First-principles data

With r2SCAN, we obtain for Sc4NiAg3 (P4/mmm) a C11 of 133 GPa, a C12 of 68.8 GPa, a C13 of 82.7 GPa, a C33 of 118 GPa, a C44 of 45.3 GPa and a C66 of 37.7 GPa.

Calculations on YZrPd₆ (P4/mmm, #123) with r2SCAN yield a C11 of 238 GPa, a C12 of 122 GPa, a C13 of 119 GPa, a C33 of 236 GPa, a C44 of 86.6 GPa and a C66 of 90.7 GPa.

With r2SCAN, we obtain for V9Cu (Cmmm) a C11 of 258 GPa, a C12 of 165 GPa, a C13 of 141 GPa, a C22 of 242 GPa, a C23 of 157 GPa and a C33 of 274 GPa.

Calculations on Ba₁₂Ag₆In (Im3̄, #204) with r2SCAN yield a C11 of 28.7 GPa, a C12 of 7.8 GPa and a C44 of 7.9 GPa.

Calculations on Li₃BS₃ (Pnma, #62) with r2SCAN yield a C11 of 46.1 GPa, a C12 of 17.2 GPa, a C13 of 19.2 GPa, a C22 of 54.5 GPa, a C23 of 15.7 GPa and a C33 of 47.8 GPa.

Calculations on Ba₃P₄ (Fdd2, #43) with r2SCAN+rVV10 yield a C11 of 65.8 GPa, a C12 of 27.2 GPa, a C13 of 22.1 GPa, a C22 of 55.7 GPa, a C23 of 29.8 GPa and a C33 of 80.6 GPa.

Calculations on Ag₂Mn₃(P₂O₇)₂ (P1̄, #2) with r2SCAN+U yield a C11 of 147 GPa, a C12 of 80.3 GPa, a C13 of 76.6 GPa, a C22 of 167 GPa, a C23 of 75.0 GPa and a C33 of 134 GPa.

Calculations on YAgS2 (P3m1) with r2SCAN yield a C11 of 111 GPa, a C12 of 46.0 GPa, a C13 of 45.9 GPa, a C33 of 95.8 GPa, a C44 of 6.6 GPa and a C14 of 0.8 GPa.

Calculations on BaPd4Au8 (I4/mmm) with r2SCAN yield a C11 of 202 GPa, a C12 of 68.2 GPa, a C13 of 103 GPa, a C33 of 151 GPa, a C44 of 29.4 GPa and a C66 of 12.7 GPa.

Calculations on Zr₂NiGeSi (C2/m, #12) with r2SCAN yield a C46 of 11.3 GPa.

Calculations on Ca₂LaCo₄Ga₂ (C2/m, #12) with r2SCAN yield a C44 of 33.1 GPa, a C55 of 20.9 GPa, a C66 of 21.6 GPa, a C15 of -9.0 GPa, a C25 of 7.0 GPa and a C35 of 18.6 GPa.

With r2SCAN+rVV10, we obtain for C₂₄H₁₆HgMn₂N₄S₆Sb₂ (P1̄, #2) a C24 of -1.5 GPa, a C25 of -1.8 GPa, a C26 of 5.7 GPa, a C34 of 7.1 GPa, a C35 of -0.5 GPa and a C36 of 2.7 GPa.

With r2SCAN, we obtain for ordered Zr₀.₅Ti₀.₅O₂ (P1, #1) a C44 of 56.3 GPa, a C55 of 94.9 GPa, a C66 of 74.4 GPa, a C14 of 17.8 GPa, a C15 of -13.3 GPa and a C16 of 18.3 GPa.

With r2SCAN, we obtain for RuPdPt₄ (P4/mmm, #123) a C11 of 422 GPa, a C12 of 171 GPa, a C13 of 213 GPa, a C33 of 351 GPa, a C44 of 96.5 GPa and a C66 of 83.2 GPa.

With r2SCAN+rVV10, we obtain for Sn₃Ge₂Te₆ (R3̄m, #166) a C11 of 65.8 GPa, a C12 of 29.2 GPa, a C13 of 27.9 GPa, a C33 of 43.1 GPa, a C44 of 12.4 GPa and a C14 of -6.5 GPa.

Calculations on SrZnSn₂ (P2₁/m, #11) with r2SCAN yield a C44 of 33.7 GPa, a C55 of 22.3 GPa, a C66 of 22.1 GPa, a C15 of -0.1 GPa, a C25 of 3.7 GPa and a C35 of -2.1 GPa.